Simulation summary

## largely disordered BeTl on amorphous Al2O3
r²SCAN results
remark: a learned potential made the glass; this method failed its lab check
metal gate effective work function: 3.943 eV

## AuNi on amorphous ZrO2
r²SCAN results
remark: a learned potential made the glass; this method failed a lab check: effective work function on HfO₂
metal gate effective work function: 4.602 eV

## largely disordered VZr on amorphous HfO2 with 7 O/nm² between them
r²SCAN results
remark: a learned potential made the glass; this method failed its lab check
metal gate effective work function: 3.435 eV

## crystalline MoTiC2 on an a-HfSiO4 substrate, with 7 O/nm² at the interface
r²SCAN results
remark: a learned potential made the glass; this method failed its lab check
metal gate effective work function: 4.686 eV